First-principles data

Experimentally, BN (F-43m) has a C44 of 480 GPa (cubic), a Poisson's ratio of 0.12 (cubic), a Knoop hardness of 4700 kgf/mm² (cubic, 298 K), a longitudinal speed of sound of 16000 m/s, or 16 km/s (zinc blende, orientational average, inelastic X-ray scattering), a transverse speed of sound of 11200 m/s, or 11.2 km/s (zinc blende, orientational average, inelastic X-ray scattering) and a Debye temperature of 1700 K (zincblende). We ran PBEsol on zincblende BN and found that its c44 is 459.8 GPa, its ν_VRH is 0.122, its H_V (empirical estimate) is 58.89 GPa, its polycrystalline P-wave velocity is 16.06 km/s, its v_t (polycrystal) is 10.54 km/s and its θ_D^el is 1905 K.
When C1 Hf2 N1 in R3m, No. 160 is calculated with PET-OMat-S (machine-learned potential), the heat of formation is -1.01 eV/atom.
When the scandium nickel palladium antimonide Sc2NiPdSb2 in P-4m2, No. 115 is calculated with PET-OMAD-S (machine-learned potential), the arithmetic mean of the Voigt and Reuss shear moduli is 53.75 GPa, the Hill-averaged Young's modulus is 137.6 GPa, the maximum zone-centre vibrational frequency of the computational cell is 251.3 cm^-1, the mixing energy relative to ScNiSb and ScPdSb in the F-43m structure is 6.866 meV atom⁻¹, the ν_VRH is 0.280 and the polycrystalline P-wave velocity is 4.992 km/s.
When ordered Ta0.5Nb0.5C in P4/mmm, No. 123 is calculated with r2SCAN, the θ_D^el is 684.1 K.
We ran PBEsol on the strontium germanide SrGe2 in P6/mmm, No. 191 and found that its N(E) within ~0.2 eV of E_F is 0.427 states/eV per atom, its ⟨v_F⟩ is 7.131 10⁵ m/s, its direction-averaged Drude plasma frequency is 5.234 eV, its free-carrier plasma energy in the ab plane is 5.859 eV, its Drude plasma energy ħω_p along the c axis is 3.676 eV and its product of resistivity and electron mean free path, averaged over directions is 15.08 10⁻¹⁶ Ω m².
We ran PET-OMat-S (machine-learned potential) on the molybdenum aluminum nitride MoAlN2 in P3m1, No. 156 and found that its atomic volume is 11.3 Å³ per atom.
We ran PBEsol on m-LaNbO4 and found that its arithmetic mean of the Voigt and Reuss shear moduli is 54.83 GPa, its Hill-averaged Young's modulus is 144.1 GPa, its ν_VRH is 0.314, its polycrystalline P-wave velocity is 5.786 km/s, its v_t (polycrystal) is 3.012 km/s and its θ_D^el is 421.0 K.
When the zinc selenide ZnSe in P6_3/mmc, No. 194 is calculated with rSCAN, the energy relative to zinc blende is 346.5 meV atom⁻¹.